NiBiNO [P4/nmm] was studied in DFT-LDA (remark: doubtful: it includes the strain energy of another functional's geometry), where its formation energy equals -0.4 eV per atom.